CaPbSn2Cl8 (calcium lead tin chloride) (P-1) by r2SCAN+rVV10 => E_form -1.63 eV atom⁻¹
Ba2Mg17 intermetallic (R-3m) by r²SCAN (remark: metallic, and in good metals electrons carry most of the heat) => electronic thermal conductivity κ_e at 300 K estimated using the Wiedemann-Franz law 22 W m-1 K-1, K/μ 1.42, longitudinal sound velocity v_L 5.27 km s⁻¹, shear wave velocity 3.17 km s⁻¹, average acoustic velocity 3.51 km s⁻¹, Debye temperature (Θ_D) 350 K, minimum lattice thermal conductivity κ_min 0.72 W m-1 K-1